Calculations on [IrCl(OH)(H₂O)₄]+ in aqueous media (octahedral, spin multiplicity 1) with ωB97M-V/SMD//B3LYP-D4 with no outer waters yield a WBI(Ir–Cl) of 0.57, an iridium–hydroxo Wiberg bond order (WBO) of 0.58, a lowest Ir–O(H2O) WBI of 0.28 and an Ir–H₂O Wiberg bond order (highest value) of 0.38.